Simulation summary

With DFT-r2SCAN, we obtain for a Zn atom (bonded to 3 O; to 4 O without the defect; 1.89 Å from the defect) at an O vacancy (charge 0; the missing O was bonded to 3 In and 1 Zn; nearest metals Zn at 1.9 Å, In at 1.9 Å, In at 2.1 Å, In at 2.3 Å and Ga at 3.3 Å) in a-InGaZnO (In:Ga:Zn = 2:1:3) (remark: such values missed their lab check; a learned potential made the glass) a ⁶⁷Zn NMR quadrupolar coupling parameter C_Q of 20.5 MHz and an asymmetry parameter η of the electric field gradient tensor of 0.72.
With LAK on r2SCAN geometries, we obtain for a Zn atom (bonded to 4 O; to 5 O without the defect; 2.65 Å from the defect) at interstitial H (charge -1; as a hydroxyl; nearest metals Zn at 2.5 Å, Zn at 2.6 Å, Zn at 2.6 Å, In at 2.7 Å and In at 2.7 Å) in amorphous In-Zn mixed oxide with a molar In-to-Zn ratio of 1:2 (remark: such values missed their lab check; a learned potential made the glass; it may ionize in a larger cell; metals trap two of the electrons, and in HSE06 such forms are almost never as stable as charge +1; includes a lasting rearrangement of the glass) a ⁶⁷Zn NMR quadrupolar coupling parameter C_Q of 20.5 MHz.